First-principles data

Formula & Symmetry & Method & Mixing energy relative to Zr$_{2}$Ni$_{2}$GaSb and Hf$_{2}$Ni$_{2}$GaSb in the I-42d structure [meV/atom] \\
\hline
ordered Hf$_{0.5}$Zr$_{1.5}$Ni$_{2}$GaSb & C2, monoclinic & hybrid DFT (HSE06) & 0.337 \\